Task: estimate the SOGGA result for monoclinic P₂TaTi (Pc) (remark: doubtful: it includes the strain energy of another functional's geometry).
Answer: TiP–TaP mixing energy (I41md endmembers as reference) -0.264 meV atom⁻¹